First-principles data

Q: What does GGA-PBEsol give for GaInS2 in No. 166 (remark: without LO-TO splitting)?
A: The highest-frequency Γ mode without LO–TO splitting is 282 cm⁻¹.

Q: What does r2SCAN+D4 give for SrCd2TeO6 in No. 148 (remark: without LO-TO splitting)?
A: The highest-frequency Γ mode without LO–TO splitting is 723 cm⁻¹.

Task: estimate the r²SCAN result for Sc2SbBi in No. 194 (remark: without LO-TO splitting).
Answer: highest-frequency Γ mode without LO–TO splitting 252 cm⁻¹

Task: estimate the r²SCAN result for ScIn2AlN4 in No. 38 (at 12 GPa) (remark: without LO-TO splitting).
Answer: highest-frequency Γ mode without LO–TO splitting 714 cm⁻¹